1. Ruddlesden-Popper Sr2SnO4 in I4/mmm, -3% uniaxial strain along [110]: PET-OMAD-S (machine-learned potential) E_strained − E_unstrained 6.298 meV atom⁻¹, longitudinal stress in uniaxial tension (+) or compression (−) -4.613 GPa
2. Ni5CuGa4 in P4/mmm, No. 123, -2.4% biaxial strain in the (001) plane, other dimensions held: r²SCAN (remark: doubtful) E_strained − E_unstrained 16.05 meV atom⁻¹
3. Cs3MoO3H3 in R3, No. 146, +2% uniaxial strain along [1-100]: HSE (remark: doubtful: the cell's symmetry or starting geometry may have kept it from a lower structure) E_strained − E_unstrained 1.151 meV atom⁻¹, longitudinal stress in uniaxial tension (+) or compression (−) 0.407 GPa
4. SrNiCoSn2 in P4/nmm, No. 129, +1% biaxial strain in the (001) plane: CHGNet 0.3.0 (machine-learned potential) E_strained − E_unstrained 0.867 meV atom⁻¹, mean in-plane stress (negative in compression) 0.699 GPa
5. Hg2PoTe in P4/mmm, No. 123, +3% uniaxial strain along [110], other dimensions held: PET-MAD-S 1.6 (machine-learned potential) E_strained − E_unstrained 4.969 meV atom⁻¹, longitudinal stress in uniaxial tension (+) or compression (−) 1.618 GPa
6. Co3Cu in P-6m2, +0.8% biaxial strain in the (0001) plane: PET-OMat-S (machine-learned potential) E_strained − E_unstrained 1.613 meV atom⁻¹, mean in-plane stress (negative in compression) 2.833 GPa
7. Sr4In3Al in Pmm2, No. 25, +1.2% shear strain between [100] and [001]: MACE-MPA-0 (machine-learned potential) E_strained − E_unstrained 0.160 meV atom⁻¹, shear stress component 0.124 GPa
8. Sc4C3 in I-43d, No. 220, +1.5% biaxial strain in the (001) plane: GGA-PBEsol E_strained − E_unstrained 4.297 meV atom⁻¹, mean in-plane stress (negative in compression) 3.446 GPa
9. Ba2AlGaSn2H2 in P3m1, No. 156, +2.25% uniaxial strain along [0001]: PET-OMAD-S (machine-learned potential) E_strained − E_unstrained 1.265 meV atom⁻¹, longitudinal stress in uniaxial tension (+) or compression (−) 0.781 GPa
10. CdSe in P4_2/mnm, No. 136, +1.5% biaxial strain in the (100) plane: GGA-PBEsol E_strained − E_unstrained 1.289 meV atom⁻¹, mean in-plane stress (negative in compression) 0.641 GPa
11. Ta3NbFe4Co4Ga4 in P-43m, No. 215, +3% biaxial strain in the (111) plane, other dimensions held: PET-OMat-S (machine-learned potential) E_strained − E_unstrained 31.85 meV atom⁻¹, mean in-plane stress (negative in compression) 12.24 GPa
12. B1 YN, -1% uniaxial strain along [001]: GGA-PBEsol E_strained − E_unstrained 1.492 meV atom⁻¹, longitudinal stress in uniaxial tension (+) or compression (−) -3.320 GPa
13. HfTi3C3Si in R3m, No. 160, +0.5% uniaxial strain along [0001]: PET-OMAD-S (machine-learned potential) E_strained − E_unstrained 0.285 meV atom⁻¹, longitudinal stress in uniaxial tension (+) or compression (−) 1.469 GPa
14. Sn4SSe3 in C2/m, No. 12, -0.8% uniaxial strain along [001]: GGA-PBEsol E_strained − E_unstrained 0.356 meV atom⁻¹, longitudinal stress in uniaxial tension (+) or compression (−) -0.470 GPa
15. CaLaZn in I4mm, No. 107, -0.8% uniaxial strain along [100]: MACE-MPA-0 (machine-learned potential) E_strained − E_unstrained 0.275 meV atom⁻¹, longitudinal stress in uniaxial tension (+) or compression (−) -0.353 GPa
16. Ge3Sn3Si2 in Cm, No. 8, +1.5% biaxial strain in the (001) plane, other dimensions held: GGA-PBEsol E_strained − E_unstrained 4.539 meV atom⁻¹, mean in-plane stress (negative in compression) 1.926 GPa
17. BaZnSb2 in P4/nmm, No. 129, +1.6% biaxial strain in the (001) plane: HSE12s E_strained − E_unstrained 4.585 meV atom⁻¹, mean in-plane stress (negative in compression) 1.450 GPa
18. Cu2NbVO6 in R3, No. 146, -4.5% uniaxial strain along [0001]: SevenNet-l3i5+D3(BJ) (machine-learned potential) E_strained − E_unstrained 8.017 meV atom⁻¹, longitudinal stress in uniaxial tension (+) or compression (−) -5.308 GPa
19. Y2Pt6Al in C2/m, No. 12, +1.5% biaxial strain in the (001) plane, other dimensions held: r²SCAN (remark: doubtful) E_strained − E_unstrained 10.05 meV atom⁻¹
20. LaScAl2O6 in Imm2, No. 44, -1.6% biaxial strain in the (001) plane: MACE-MPA-0 (machine-learned potential) E_strained − E_unstrained 6.325 meV atom⁻¹, mean in-plane stress (negative in compression) -6.171 GPa
21. CuPN2 in I-42d, No. 122, +1.6% biaxial strain in the (100) plane, other dimensions held: vdW-DF-cx E_strained − E_unstrained 7.221 meV atom⁻¹, mean in-plane stress (negative in compression) 7.236 GPa
22. Sr4AuZn3 in Pmm2, No. 25, -2% biaxial strain in the (001) plane: HSE (remark: doubtful) E_strained − E_unstrained 3.134 meV atom⁻¹
23. Ba6SnO8 in Fm-3m, +3% biaxial strain in the (001) plane, other dimensions held: r²SCAN (remark: doubtful: two programs disagree under PBEsol) E_strained − E_unstrained 18.41 meV atom⁻¹
24. Ba2PtO2F2 in I4/mmm, No. 139, -3.6% biaxial strain in the (110) plane, other dimensions held: MACE-MPA-0 (machine-learned potential) E_strained − E_unstrained 27.91 meV atom⁻¹, mean in-plane stress (negative in compression) -7.666 GPa